First-principles data

SnSiGe2 [Pm], +1.5% biaxial strain in the (100) plane, other dimensions held by GFN1-xTB (tight binding) → energy relative to the unstrained structure 5.196 meV/atom, ⟨σ∥⟩ (tension positive) 2.076 GPa
InGaY2N4 [P-42m], -0.75% biaxial strain in the (100) plane by DFT (PBE) → energy relative to the unstrained structure 0.634 meV/atom, ⟨σ∥⟩ (tension positive) -0.829 GPa
Fe-Co-Ni compound FeCo4Ni3 [#156], [11-20], [1-100] shear strain component = +3.6% by PET-OMat-S (machine-learned potential) → energy relative to the unstrained structure 3.618 meV/atom, shear component of the stress tensor 2.880 GPa
InAuAl2P4 [Pmm2], -1.6% uniaxial strain along [010] by MACE-MPA-0 (machine-learned potential) → energy relative to the unstrained structure 1.279 meV/atom, applied uniaxial stress (σ > 0 for tension) -1.137 GPa
K2TaNbO6 [R3m], -3% biaxial strain in the (11-20) plane by DFT-LDA → energy relative to the unstrained structure 31.66 meV/atom, ⟨σ∥⟩ (tension positive) -13.99 GPa
chalcopyrite copper indium diselenide, biaxial ε∥ = +0.75%, (001) plane by DFT (PBEsol) → energy relative to the unstrained structure 0.455 meV/atom, ⟨σ∥⟩ (tension positive) 0.448 GPa
ordered Ge0.75Si0.25 [#12], biaxial ε∥ = -3%, (001) plane by PET-MAD-S 1.6 (machine-learned potential) → energy relative to the unstrained structure 18.03 meV/atom, ⟨σ∥⟩ (tension positive) -4.632 GPa
MgZnO2 [C2/m], +1% uniaxial strain along [001] by MACE-MPA-0 (machine-learned potential) → energy relative to the unstrained structure 0.692 meV/atom, applied uniaxial stress (σ > 0 for tension) 2.222 GPa
sodium lanthanum zirconium oxide (NaLaZr2O6) [#121], biaxial ε∥ = +2%, (001) plane by DFT-LDA → energy relative to the unstrained structure 9.498 meV/atom, ⟨σ∥⟩ (tension positive) 5.769 GPa
silver copper germanide (AgCu2Ge) [#6], -4.5% [010] uniaxial strain by r2SCAN meta-GGA (remark: doubtful) → energy relative to the unstrained structure 6.549 meV/atom
Ni-Cu compound Ni3Cu [#139], +3% [110] uniaxial strain, lateral dimensions fixed by SevenNet-l3i5 (machine-learned potential) → energy relative to the unstrained structure 9.381 meV/atom, applied uniaxial stress (σ > 0 for tension) 8.698 GPa
MgAl2S2Se2 [#109], biaxial ε∥ = +1.2%, (001) plane by DFT (PBEsol) → energy relative to the unstrained structure 1.272 meV/atom, ⟨σ∥⟩ (tension positive) 0.866 GPa